Q: What does r²SCAN+rVV10 give for Pm-3m NiAl(110) on P-3m1 CaI2(0001)?
A: The minimum distance across the interface d$_{min}$ is 3.83 angstrom and the interfacial dipole is 0.376 eV.